Simulation summary

We ran PBEsol ΔSCF on r2SCAN+rVV10 geometries on a C atom (in C4H9O; bonded to 2 H and 2 C; one of 2 alike) of reacted butanal (turned into C4H9O (with H from the slab, on Ru)) on (0001) surface of ruthenium with every fcc hollow occupied by one hydrogen atom (surface coverage 0.99 nm⁻²) (remark: its lab check passed, but had no case like this; other products may be lower; the hole is probably overscreened in this small cell) and found that its core-level C 1s binding energy (from the Fermi level, calibrated to one measured line) is 284.66 eV.

We ran HSE06 ΔSCF on r2SCAN+rVV10 geometries on a C atom (bonded to O and Ni; one of 4 alike) of gaseous tetracarbonylnickel (Ni(CO)4) (free gas-phase molecule) (remark: its lab check passed, but lacked some of these elements) and found that its core-level C 1s binding energy (from the vacuum level, calibrated to one measured line) is 294.38 eV and its core-level C 1s binding-energy shift (relative to C bonded to 4 H in gaseous CH4) is 3.54 eV.

We ran PBEsol ΔSCF on r2SCAN+rVV10 geometries on a C atom (bonded to H and 2 C; one of 4 alike) of intact adsorbed MgCp2 on clean Cu(111) (surface coverage 1.14 nm⁻²) (remark: its lab check passed, but had no case like this; partly dissociated, with a bond stretched by over 18%; at best metastable, as a reacted form is lower) and found that its core-level C 1s binding energy (from the Fermi level, calibrated to one measured line) is 283.84 eV.

We ran HSE06 ΔSCF on r2SCAN+rVV10 geometries on a C atom (in C3H9HfNO; bonded to 2 H, N and C) of the adsorbed product of the step (O)2Hf(NEtMe)2* + H2O → (O)2Hf(NEtMe)(OH)* + HNEtMe (earlier: Hf(NEtMe)4 binds at O-H and loses NEtMe as HNEtMe, then the grafted group loses NEtMe as HNEtMe to another O-H) on hydroxylated monoclinic HfO2(-111), with 2.3 terminal OH and 2.3 bridging OH per nm² (coverage 0.76 per nm²) (remark: its lab check passed, but had no case like this; the product may have lower forms) and found that its core-level C 1s binding energy (from the vacuum level of the adsorbate-free surface, calibrated to one measured line) is 290.82 eV.

When a C atom (in C8H10O2Ru; bonded to 3 H and C; one of 2 alike) of the adsorbed product of the step Ru(dmbd)(CO)3 → Ru(dmbd)(CO)2* + CO* (dmbd = 2,3-dimethylbutadiene) on bare Mo(110) (coverage 0.89 per nm²) is calculated with r2SCAN ΔSCF on r2SCAN+rVV10 geometries (remark: its lab check passed, but had no case like this; the product may have lower forms; a charge-transfer final state, so the main line may lie higher), the core-level C 1s binding energy (from the Fermi level, calibrated to one measured line) is 284.85 eV.

We ran r2SCAN ΔSCF on r2SCAN+rVV10 geometries on a C atom (in C3H9Si; bonded to 3 H and Si; one of 3 alike) of reacted SiHMe3 (split into C3H9Si (on N) and H (on Si)) on amorphous Si3N4 with NH2 and NH surface densities of 4.3 and 4.3 nm⁻², respectively (surface coverage 0.86 nm⁻²) (remark: its lab check passed, but had no case like this; one small patch, and a learned potential made the glass; the surface is metastable, as it has a lower form; other products may be lower) and found that its core-level C 1s binding energy (from the vacuum level of the adsorbate-free surface, calibrated to one measured line) is 288.61 eV.

When a C atom (bonded to 2 H, O and C) of intact adsorbed EtOH on SiO2 (amorphous, dried, strained and exposed Si, free OH: 1.4/nm²) (surface coverage 0.69 nm⁻²) is calculated with PBEsol ΔSCF on r2SCAN+rVV10 geometries (remark: its lab check passed, but had no case like this; one small patch, and a learned potential made the glass; the surface is metastable, as it has a lower form), the core-level C 1s binding energy (from the vacuum level of the adsorbate-free surface, calibrated to one measured line) is 293.50 eV.

When a C atom (bonded to 3 H and C; one of 4 alike) of intact adsorbed Hf(NEtMe)4 on bare monoclinic ZrO2(-111) (coverage 0.75 per nm²) is calculated with r2SCAN ΔSCF on r2SCAN+rVV10 geometries (remark: its lab check passed, but had no case like this), the core-level C 1s binding energy (from the vacuum level of the adsorbate-free surface, calibrated to one measured line) is 289.76 eV.

We ran PBEsol ΔSCF on r2SCAN+rVV10 geometries on a C atom (in CH3; bonded to 3 H, and to Ir of the surface) of the adsorbed product of the step Pt(MeCp)Me3 → Pt(MeCp)Me2* + Me* on clean Ir(111) (surface coverage 0.98 nm⁻²) (remark: its lab check passed, but had no case like this; the product may have lower forms) and found that its core-level C 1s binding energy (from the Fermi level, calibrated to one measured line) is 282.95 eV.

When a C atom (bonded to N and 2 C; C-N 1.37 Å, C-C 1.41 to 1.45 Å) of intact adsorbed benzotriazole on bare RuAl(110) (coverage 1.00 per nm²) is calculated with r2SCAN ΔSCF on r2SCAN+rVV10 geometries (remark: its lab check passed, but had no case like this), the core-level C 1s binding energy (from the Fermi level, calibrated to one measured line) is 284.96 eV.

When a C atom (bonded to 2 O and C) of intact adsorbed acetic acid on OH-terminated amorphous Al2O3 (7.2 OH nm⁻²) (surface coverage 0.90 nm⁻²) is calculated with HSE06 ΔSCF on r2SCAN+rVV10 geometries (remark: one small patch, and a learned potential made the glass; the surface is metastable, as it has a lower form; less sure, as electrons probably drifted into a level that the hole pulls down), the core-level C 1s binding energy (from the vacuum level of the adsorbate-free surface, calibrated to one measured line) is 295.46 eV.

We ran RPBE ΔSCF on r2SCAN+rVV10 geometries on a C atom (in C2H5; bonded to 2 H and C, and to Si of the surface) of reacted ZnEt2 (split into C2H5Zn (on Ni and Si) and C2H5 (on Si)) on bare NiSi(010), in the setting Pnma, whose b is the shortest axis (coverage 0.44 per nm²) (remark: its lab check passed, but had no case like this; the thin slab distorts; the surface is metastable, as it has a lower form; other products may be lower) and found that its core-level C 1s binding energy (from the Fermi level, calibrated to one measured line) is 283.71 eV.

When a C atom (bonded to 3 H and N) of intact adsorbed MeNH2 on bare NiAl(110) (coverage 1.08 per nm²) is calculated with r2SCAN ΔSCF on r2SCAN+rVV10 geometries (remark: its lab check passed, but had no case like this), the core-level C 1s binding energy (from the Fermi level, calibrated to one measured line) is 286.28 eV.

When an added C atom (bonded to 3 Ti at 2.09 to 2.17 Å and 2 Zr at 2.17 to 2.82 Å; 1.4 Å outside the electrode's outer plane that the polarization points away from) at C on O's site (1.4 Å outside the electrode's outer plane that the polarization points away from) in a stack of orthorhombic Hf0.5Zr0.5O2 between TiN(111) electrodes with 5.6 more O per nm² is calculated with LAK ΔSCF on r2SCAN geometries (remark: atoms' shifts narrowly missed their lab check; one small model of the interface; the oxide has a head-to-head domain wall; the oxide's binding energies are probably too high), the core-level C 1s binding energy (from the Fermi level, calibrated to one measured line) is 282.03 eV.

When a C atom (in C2H6N; bonded to 3 H and N; one of 2 alike) of the adsorbed product of the step SiMe2(NMe2)2 → SiMe2(NMe2)* + NMe2* on clean (100) surface of TiN (surface coverage 0.86 nm⁻²) is calculated with PBEsol ΔSCF on r2SCAN+rVV10 geometries (remark: its lab check passed, but had no case like this; the product may have lower forms; the hole is probably overscreened in this small cell), the core-level C 1s binding energy (from the Fermi level, calibrated to one measured line) is 285.98 eV.

We ran r2SCAN ΔSCF on r2SCAN+rVV10 geometries on a C atom (bonded to 3 H and C; one of 2 alike) of gaseous ethane (C2H6) (free gas-phase molecule) and found that its core-level C 1s binding energy (from the vacuum level, calibrated to one measured line) is 290.72 eV, its core-level C 1s binding-energy shift (relative to C bonded to 4 H in gaseous CH4) is -0.12 eV, its initial-state part of the C 1s shift (relative to C bonded to 4 H in gaseous CH4) is 0.20 eV and its final-state (screening) part of the C 1s shift (relative to C bonded to 4 H in gaseous CH4) is -0.32 eV.

We ran HSE06 ΔSCF on r2SCAN+rVV10 geometries on a C atom (in C2H6Al; bonded to 3 H and Al; one of 2 alike) of reacted AlMe3 (split into C2H7AlO (with OH from the slab, on O) and CH3 (on Si)) on Si(100)-(2×1), with one OH and one H on each dimer, and every OH on the same side of the row (coverage 0.85 per nm²) (remark: its lab check passed, but had no case like this; other products may be lower) and found that its core-level C 1s binding energy (from the vacuum level of the adsorbate-free surface, calibrated to one measured line) is 288.05 eV.

When a C atom (bonded to H and 2 C, and to 2 W of the surface; C-C 1.49 to 1.50 Å, C-surface W 2.23 to 2.48 Å; one of 2 alike) of intact adsorbed RuCp2 on clean W(110) (surface coverage 0.88 nm⁻²) is calculated with RPBE ΔSCF on r2SCAN+rVV10 geometries (remark: its lab check passed, but had no case like this; partly dissociated, with a bond stretched by over 18%), the core-level C 1s binding energy (from the Fermi level, calibrated to one measured line) is 284.32 eV.

We ran r2SCAN ΔSCF on r2SCAN+rVV10 geometries on a C atom (bonded to H and 2 C, and to Si of the surface) of intact adsorbed pyrrole on TiSi2(001) (Strukturbericht C54, clean surface) (surface coverage 0.64 nm⁻²) (remark: its lab check passed, but had no case like this; the thin slab distorts; the surface is metastable, as it has a lower form) and found that its core-level C 1s binding energy (from the Fermi level, calibrated to one measured line) is 284.60 eV.

We ran HSE06 ΔSCF on r2SCAN+rVV10 geometries on a C atom (in C2H5Zn; bonded to 2 H, C and Zn) of reacted ZnEt2 (split into C2H5Zn (on O) and C2H5 (on In)) on clean a-InGaZnO4 slab (surface coverage 0.86 nm⁻²) (remark: its lab check passed, but had no case like this; one small patch, and a learned potential made the glass; other products may be lower) and found that its core-level C 1s binding energy (from the vacuum level of the adsorbate-free surface, calibrated to one measured line) is 288.83 eV.

We ran HSE06 ΔSCF on r2SCAN+rVV10 geometries on a C atom (bonded to 2 H, O and C) of intact adsorbed EtOH on hydroxylated wurtzite ZnO(0001) with a bridging OH density of 5.6 × 10¹⁴ cm⁻² (surface coverage 0.92 nm⁻²) (remark: the slab has an unscreened polarization field; the slab's own field lowers the top's lines by roughly 0.2 eV against the substrate's; at best metastable, as a reacted form is lower; a bond of the surface opens) and found that its core-level C 1s binding energy (from the vacuum level of the adsorbate-free surface, calibrated to one measured line) is 290.12 eV.

We ran r2SCAN ΔSCF on r2SCAN+rVV10 geometries on a C atom (bonded to 2 C and N) of intact adsorbed aniline on clean (10-10) surface of AlN (surface coverage 1.08 nm⁻²) (remark: its lab check passed, but had no case like this; less sure, as electrons probably drifted into a level that the hole pulls down) and found that its core-level C 1s binding energy (from the vacuum level of the adsorbate-free surface, calibrated to one measured line) is 291.56 eV.

We ran HSE06 ΔSCF on r2SCAN+rVV10 geometries on a C atom (bonded to H and 2 C; C-C 1.38 to 1.39 Å; one of 2 alike) of gaseous benzaldehyde (isolated molecule) and found that its core-level C 1s binding energy (from the vacuum level, calibrated to one measured line) is 290.76 eV and its core-level C 1s binding-energy shift (relative to C bonded to 4 H in gaseous CH4) is -0.08 eV.

When a C atom (bonded to 3 H and C; the lower in binding energy of 2 such; one of 4 alike) of gaseous tris(isopropylcyclopentadienyl)lanthanum (La(iPrCp)3) (free gas-phase molecule) is calculated with HSE06 ΔSCF on r2SCAN+rVV10 geometries (remark: its lab check passed, but lacked some of these elements), the core-level C 1s binding energy (from the vacuum level, calibrated to one measured line) is 290.18 eV and the core-level C 1s binding-energy shift (relative to C bonded to 4 H in gaseous CH4) is -0.66 eV.